With r²SCAN+rVV10 and r²SCAN, we obtain for KRe₂O₄F₇ (space group P2/c) a strongest IR peak position of 642 1/cm, an intensity of the strongest IR band of 435 km/mol, a total intensity of the IR-active modes of 3348 km/mol and a highest longitudinal-optic (LO) polar mode frequency of 1070 1/cm.